First-principles data

* Ta2VC2Si [I4mm]: hybrid DFT (HSE06) calculated energy gap 0.00 eV